When the (11-20) face of Ba-Pt-In compound BaPt<sub>2</sub>In (R-3m, #166) (thickness t = 9.3 Å) is calculated with GGA-PBEsol (remark: doubtful), the density of states within about 0.2 eV of the Fermi level is 0.436 states/eV per atom.
We ran r²SCAN on the (1 1 0) face of HfTa<sub>3</sub>Si<sub>2</sub> (hafnium tantalum silicide) (Fmm2, #42) (thickness t = 6.6 Å) and found that its density of states within about 0.2 eV of the Fermi level is 0.831 states/eV per atom.
When the (100) surface of BaAgGaGe2 (I-4m2) (6.9 Å film) is calculated with GGA-PBEsol, the density of states within about 0.2 eV of the Fermi level is 0.426 states/eV per atom.
When BaPdZnSb<sub>2</sub> (barium palladium zinc antimonide) (P4/nmm, #129) is calculated with GGA-PBEsol, the density of states within about 0.2 eV of the Fermi level is 0.298 states/eV per atom, the shear modulus (Hill average) is 26.89 GPa, the Young's modulus (Hill average) is 71.16 GPa, the elastic constant C11 is 94.45 GPa, the elastic constant C12 is 54.91 GPa and the elastic constant C13 is 54.10 GPa.
We ran BEEF-vdW on the (1 0 0) face of RhNiP (rhodium nickel phosphide) (P4/nmm, #129) (thickness t = 6.9 Å) and found that its density of states within about 0.2 eV of the Fermi level is 0.519 states/eV per atom.
When the (10-10) face of Y<sub>2</sub>PtTe (yttrium platinum telluride) (R-3m, #166) (thickness t = 10.6 Å) is calculated with HISS, the density of states within about 0.2 eV of the Fermi level is 0.428 states/eV per atom.
When the (1 0 0) face of Zr-Zn-Al compound Zr<sub>2</sub>ZnAl (I4/mmm, #139) (thickness t = 8.6 Å) is calculated with r²SCAN, the density of states within about 0.2 eV of the Fermi level is 0.900 states/eV per atom.
We ran rev-vdW-DF2 on the (0001) face of Au-Sn compound Au<sub>2</sub>Sn<sub>3</sub> (P6<sub>3</sub>/mmc, #194) (thickness t = 13.1 Å) (remark: doubtful) and found that its density of states within about 0.2 eV of the Fermi level is 0.577 states/eV per atom.
We ran r²SCAN on the Zr-Ni-Cu compound Zr<sub>2</sub>NiCu (P2<sub>1</sub>/m, #11) and found that its density of states within about 0.2 eV of the Fermi level is 0.701 states/eV per atom.
We ran HSE on the (10-11) face of Ni-Cu-Sn compound Ni<sub>2</sub>CuSn<sub>4</sub> (R-3m, #166) (thickness t = 10.7 Å) and found that its density of states within about 0.2 eV of the Fermi level is 0.305 states/eV per atom.
When the Fe-Pt compound FePt<sub>2</sub> (I4/mmm, #139) is calculated with GGA-PBEsol, the density of states within about 0.2 eV of the Fermi level is 0.776 states/eV per atom, the mean Fermi velocity is 4.843 10⁵ m/s, the spin polarisation near the Fermi level is -17.81 % and the largest spin moment on one atom is 2.984 μB.
We ran LDA on the (1 0 0) face of Fe-Co compound Fe<sub>4</sub>Co<sub>3</sub> (I4/mmm, #139) (thickness t = 7.0 Å) and found that its density of states within about 0.2 eV of the Fermi level is 1.018 states/eV per atom, its spin polarisation near the Fermi level is -63.50 % and its largest spin moment on one atom is 3.036 μB.
When the (101) surface of Nb5Mo4 (I4/mmm) (12.1 Å film) is calculated with HSE03, the density of states within about 0.2 eV of the Fermi level is 0.765 states/eV per atom.
We ran r²SCAN on the (0 0 1) face of Sr-Mg-Au compound SrMgAu (Pnma, #62) (thickness t = 13.4 Å) (remark: doubtful) and found that its density of states within about 0.2 eV of the Fermi level is 0.608 states/eV per atom.
When the (11-20) face of YNiAl<sub>4</sub>Ge<sub>2</sub> (yttrium nickel aluminum germanide) (R-3m, #166) (thickness t = 8.1 Å) is calculated with r²SCAN, the density of states within about 0.2 eV of the Fermi level is 0.430 states/eV per atom.
When the (100) surface of Sc3NiC4 (Immm) (5.1 Å film) is calculated with HSE, the density of states within about 0.2 eV of the Fermi level is 0.377 states/eV per atom.
When the (1 0 0) face of Ru-Rh-Ni compound RuRhNi<sub>2</sub> (I-4m2, #119) (thickness t = 7.2 Å) is calculated with mTASK, the density of states within about 0.2 eV of the Fermi level is 1.552 states/eV per atom.
When Nb<sub>2</sub>Mo<sub>2</sub>CN<sub>3</sub>(1 1 0) surface (P2/m, #10) (thickness t = 10.2 Å) is calculated with r²SCAN, the density of states within about 0.2 eV of the Fermi level is 0.493 states/eV per atom.
When the (10-10) surface of Mg3Y3Ir2Au (P-62m) (12.7 Å film) is calculated with r2SCAN+SOC, the density of states within about 0.2 eV of the Fermi level is 0.586 states/eV per atom.
When Sc<sub>2</sub>ZrNiAu<sub>2</sub>Al<sub>3</sub>(0 1 0) surface (Amm2, #38) (thickness t = 12.5 Å) is calculated with r²SCAN, the density of states within about 0.2 eV of the Fermi level is 0.676 states/eV per atom.
When the Cu-Al compound CuAl<sub>6</sub> (I4/mmm, #139) is calculated with r²SCAN, the density of states within about 0.2 eV of the Fermi level is 0.331 states/eV per atom.
When the (10-10) face of Mg-Pt-Sn compound MgPtSn (P-62m, #189) (thickness t = 4.3 Å) is calculated with HSE (remark: doubtful), the density of states within about 0.2 eV of the Fermi level is 0.281 states/eV per atom.
When the (1 1 0) face of Sc<sub>4</sub>O (scandium oxide) (Cmce, #64) (thickness t = 11.2 Å) is calculated with r²SCAN, the density of states within about 0.2 eV of the Fermi level is 1.412 states/eV per atom.
When the (100) surface of SrPtAuSn2 (P4/nmm) (7.0 Å film) is calculated with r²SCAN (remark: doubtful), the density of states within about 0.2 eV of the Fermi level is 0.488 states/eV per atom.